Computed values

corundum-type vanadium(III) oxide (R3̄c), (112̄0) slab, 4.8 Å thick layer; r2SCAN+D3(BJ); density of states within about 0.2 eV of the Fermi level 0.255 states/eV per atom; spin polarisation near the Fermi level 100 %; largest spin moment on one atom 1.909 μB
orthorhombic Ge₂Pd₂Pt (Cmc2₁), (100) slab, 5.7 Å thick layer; HSE06 (remark: doubtful); density of states within about 0.2 eV of the Fermi level 0.393 states/eV per atom